Within AM05, Co₃RhMn₄ in I4/mmm is found to have a net spin moment of 2.01 Bohr magnetons per atom.
the AuCo₂Hf₂(100) surface in P4/mbm (film thickness 3.5 Å) was studied in r²SCAN, where its net spin moment equals 0.29 Bohr magnetons per atom.
Within BEEF-vdW, the trirutile V₂WO₆(001) surface (film thickness 12.9 Å) is found to have a net spin moment of 0.37 Bohr magnetons per atom.
Within GGA-PBEsol, the MnSr₂O₃Cl(100) surface in P4/nmm (film thickness 3.9 Å) is found to have a net spin moment of 0.57 Bohr magnetons per atom.
Within r2SCAN+SOC, Sm₃LaN₄ in Pm-3m is found to have a net spin moment of 1.87 Bohr magnetons per atom.
Within GGA-PBEsol, the AlFe₅Mn₂(100) surface in I4/mmm (film thickness 9.7 Å) is found to have a net spin moment of 1.42 Bohr magnetons per atom.
the NiCo₂Ru(11-20) surface in P-6m2 (film thickness 7.7 Å) was studied in LDA, where its net spin moment equals 0.99 Bohr magnetons per atom.
Within r²SCAN, the CuNi₃(11-20) surface in R-3m (film thickness 7.4 Å) is found to have a net spin moment of 0.50 Bohr magnetons per atom.
CeNaSe₂ in R-3m was studied in MS0, where its net spin moment equals 0.25 Bohr magnetons per atom.
Within WC, the AlFe₄VSi₂(11-20) surface in R-3m (film thickness 3.9 Å) (remark: doubtful) is found to have a net spin moment of 0.57 Bohr magnetons per atom.
Within HSE, Co5Ni2 in C2/m is found to have a net spin moment of 1.60 Bohr magnetons per atom.
A (010) surface slab of Ni₂Pt (~11 Å thick, outermost Ni replaced by Pd) was studied in WC, where its net spin moment equals 0.52 Bohr magnetons per atom.
Within r²SCAN, the TiLiRb₂Cl₆(10-10) surface in P-3m1 (film thickness 12.1 Å) is found to have a net spin moment of 0.10 Bohr magnetons per atom.
Within r²SCAN, the CoRh₄V₄(001) surface in I4/mmm (film thickness 5.5 Å) (remark: doubtful) is found to have a net spin moment of 0.56 Bohr magnetons per atom.
Within HSE, zircon-type VYbO₄ is found to have a net spin moment of 0.17 Bohr magnetons per atom.
The (100) surface of Co2Zn2Ga in P4/mbm (5.9 Å film) was studied in HSE, where its net spin moment equals 0.68 Bohr magnetons per atom.
the RhIr₂Fe(100) surface in I-4m2 (film thickness 3.8 Å) was studied in optB88-vdW, where its net spin moment equals 0.92 Bohr magnetons per atom.
Co₃Ir₆ScZr₂ in C2/m was studied in r²SCAN, where its net spin moment equals 0.60 Bohr magnetons per atom.
Within r²SCAN, the Ni₆PdFe₂(001) surface in C2/m (film thickness 7.1 Å) is found to have a net spin moment of 1.22 Bohr magnetons per atom.
Within GGA-PBEsol, Ni₃Rh₃Zr₂ in Pmmm is found to have a net spin moment of 0.12 Bohr magnetons per atom.
the Ni₃Co₂Fe₃(110) surface in P4mm (film thickness 3.4 Å) was studied in HSE, where its net spin moment equals 2.06 Bohr magnetons per atom.
the TiNiSi-type CoMnGe(010) surface (film thickness 5.6 Å) was studied in HSE, where its net spin moment equals 1.95 Bohr magnetons per atom.
Within HSEsol, the (001) surface of Cs2PuO2Cl4 in C2/m (17.7 Å film) is found to have a net spin moment of 0.22 Bohr magnetons per atom.
the MnK₂I₅(100) surface in I4mm (film thickness 12.5 Å) was studied in HISS, where its net spin moment equals 0.50 Bohr magnetons per atom.
Within r²SCAN, ScTi4In5 in P4/mmm (remark: doubtful) is found to have a net spin moment of 0.14 Bohr magnetons per atom.
Within GGA-PBEsol, the (110) surface of Mn2Ga3 in P4/m (8.5 Å film) is found to have a net spin moment of 1.11 Bohr magnetons per atom.
Within BLYP, the CoRh(110) surface in I4₁/amd (film thickness 10.2 Å) is found to have a net spin moment of 1.03 Bohr magnetons per atom.
the CrB-type MnB(001) surface (film thickness 4.4 Å) was studied in LDA, where its net spin moment equals 1.11 Bohr magnetons per atom.
Within GGA-PBEsol, Pt₂MnZr in I4/mmm is found to have a net spin moment of 0.86 Bohr magnetons per atom.
Within rVV10, the Rh₂UGe₂(100) surface in P4/nmm (film thickness 6.2 Å) (remark: not the ground state; doubtful: the cell's symmetry or starting geometry may have kept it from a lower structure) is found to have a net spin moment of 0.54 Bohr magnetons per atom.
Within HSE03, the HfTiCrN₃(11-20) surface in P3m1 (film thickness 6.1 Å) (remark: not the ground state; doubtful: the cells may be in different spin or electronic states, so their differences needn't come from the stated change) is found to have a net spin moment of 0.35 Bohr magnetons per atom.
The (010) surface of Co2Ag3Al3 in Cm (7.2 Å film) was studied in GGA-PBEsol, where its net spin moment equals 0.21 Bohr magnetons per atom.